Computed values

| Compound | Symmetry | Case | Theory | E_vac − E_VBM [eV] |
|---|---|---|---|---|
| Na2CoFeF6 | #12 | (1 1 0) slab, 8.9 Å thin film | r2SCAN meta-GGA | 4.03 |